According to DFT (r2SCAN), MoNb4Ta2 (space group P-1, No. 2) has a reflectance (λ = 450 nm) of 55 %, a reflectance (λ = 550 nm) of 55 %, a reflectance (λ = 633 nm) of 57 % and a reflectance (λ = 650 nm) of 58 %. At the DFT (r2SCAN) level, MoNi3Pt3 (space group P6_3/m, No. 176) shows a reflectance (λ = 450 nm) of 64 %, a reflectance (λ = 550 nm) of 66 %, a reflectance (λ = 633 nm) of 68 % and a reflectance (λ = 650 nm) of 68 %. According to DFT (r2SCAN), Al5LaPtRh (space group Imm2, No. 44) has a reflectance (λ = 450 nm) of 52 %, a reflectance (λ = 550 nm) of 55 %, a reflectance (λ = 633 nm) of 54 % and a reflectance (λ = 650 nm) of 54 %. At the DFT (r2SCAN) level, La2Pt5Si (space group Imm2, No. 44) shows a reflectance (λ = 450 nm) of 48 %, a reflectance (λ = 550 nm) of 52 %, a reflectance (λ = 633 nm) of 59 % and a reflectance (λ = 650 nm) of 60 %. According to DFT (r2SCAN), Ga5Rh (space group Cmcm, No. 63) has a reflectance (λ = 450 nm) of 59 %, a reflectance (λ = 550 nm) of 58 %, a reflectance (λ = 633 nm) of 59 % and a reflectance (λ = 650 nm) of 60 %. At the DFT (r2SCAN) level, Ga8Mg2Pt (space group P4/mmm, No. 123) shows a reflectance (λ = 450 nm) of 78 %, a reflectance (λ = 550 nm) of 78 %, a reflectance (λ = 633 nm) of 78 % and a reflectance (λ = 650 nm) of 78 %. According to DFT (r2SCAN), BaP2Pd4 (space group P4_2/mnm, No. 136) has a reflectance (λ = 450 nm) of 40 %, a reflectance (λ = 550 nm) of 44 %, a reflectance (λ = 633 nm) of 46 % and a reflectance (λ = 650 nm) of 47 %. At the DFT (r2SCAN) level, CaPd3Pt2 (space group P6/mmm, No. 191) shows a reflectance (λ = 450 nm) of 60 %, a reflectance (λ = 550 nm) of 64 %, a reflectance (λ = 633 nm) of 66 % and a reflectance (λ = 650 nm) of 66 %. According to DFT (r2SCAN), IrRu2Sc3 (space group P-3m1, No. 164) has a reflectance (λ = 450 nm) of 39 %, a reflectance (λ = 550 nm) of 44 %, a reflectance (λ = 633 nm) of 40 % and a reflectance (λ = 650 nm) of 39 %. According to DFT (r2SCAN), NdOs4B4 (space group P42/n) has a reflectance (λ = 450 nm) of 47 %, a reflectance (λ = 550 nm) of 49 %, a reflectance (λ = 633 nm) of 48 % and a reflectance (λ = 650 nm) of 48 %. At the DFT (r2SCAN) level, HfRuSi (space group P-62m, No. 189) shows a reflectance (λ = 450 nm) of 50 %, a reflectance (λ = 550 nm) of 51 %, a reflectance (λ = 633 nm) of 50 % and a reflectance (λ = 650 nm) of 49 %. According to DFT (r2SCAN), LaIrSiH (space group P4/nmm) has a reflectance (λ = 450 nm) of 44 %, a reflectance (λ = 550 nm) of 46 %, a reflectance (λ = 633 nm) of 40 % and a reflectance (λ = 650 nm) of 39 %.